Simulation summary

## trigonal CoTi₂Cu₂ in P3̄m1
EAM (force field) results
lowest optical phonon at the zone centre (negative if imaginary): 65.17 cm⁻¹

## In2BN3 in P3m1
PET-OMat-S (machine-learned potential) results
lowest optical phonon at the zone centre (negative if imaginary): -249.7 cm⁻¹

## rhombohedral ZnAlPSe in R3m
DFT-PBEsol results
lowest optical phonon at the zone centre (negative if imaginary): 76.13 cm⁻¹
mean electronic relative permittivity: 7.793
long-wavelength refractive index (mean over directions): 2.792

## orthorhombic NbW₂Pt₂Al₄ in C222
hybrid DFT (HSE06) results
lowest optical phonon at the zone centre (negative if imaginary): -75.44 cm⁻¹

## tetragonal Ta₃Co₄Al in P4/mmm
MACE-MPA-0 (machine-learned potential) results
lowest optical phonon at the zone centre (negative if imaginary): 85.16 cm⁻¹

## tetragonal Sr₂IrH₅ in I4mm
DFT (LDA) results
lowest optical phonon at the zone centre (negative if imaginary): 116.2 cm⁻¹

## Sn3SeTe2 in I4/mmm
PET-OMAD-S (machine-learned potential) results
lowest optical phonon at the zone centre (negative if imaginary): -52.65 cm⁻¹

## tetragonal Pb₄CdS₃Se₂ in I4/mmm
DFT-PBEsol results
lowest optical phonon at the zone centre (negative if imaginary): -71.34 cm⁻¹
onset of strong absorption (10 per μm): 1.425 eV
reflectance at 589 nm: 50.18 %
refractive index at 589 nm: 5.236
extinction coefficient at 589 nm: 1.775
refractive index at 193 nm: 1.104

## monoclinic Pd₂AlGe in P2₁/c
PET-MAD-S 1.6 (machine-learned potential) results
lowest optical phonon at the zone centre (negative if imaginary): 49.84 cm⁻¹

## rhombohedral Zn₃Al₂O₆ in R3m
MACE-MPA-0 (machine-learned potential) results
lowest optical phonon at the zone centre (negative if imaginary): 64.90 cm⁻¹

## orthorhombic Ta₄ReWMnCu in Pmm2
PET-OMat-S (machine-learned potential) results
lowest optical phonon at the zone centre (negative if imaginary): 55.01 cm⁻¹

## tetragonal PtNi₂Cu₂Al₅ in P4mm
PET-OMat-S (machine-learned potential) results
lowest optical phonon at the zone centre (negative if imaginary): 60.49 cm⁻¹